Q: What does HSE03 give for the Mg4Pd5Au(110) surface (space group P4/mmm, tetragonal) (9.1 Å slab) (remark: doubtful: it includes the strain energy of another functional's geometry)?
A: The surface energy γ is 1.08 J m⁻².

Q: What does PBEsol give for the Y3RhPd2InSn2(010) surface (space group Amm2, orthorhombic) (19.9 Å slab)?
A: The surface energy γ is 1.43 J m⁻².